First-principles data

r2SCAN+rVV10 run on Pt_1 on monolayer MoSe2 finished: nearest-neighbour distance to Se at the preferred adsorption site = 2.39 Å, vertical distance above the outermost atom of the clean surface, at the minimum-energy site = 1.22 Å, QTAIM (Bader) charge at the minimum-energy site = -0.13 e, unsigned Hirshfeld spin moment of the adatom in its ground-state adsorption site = 0.00 μB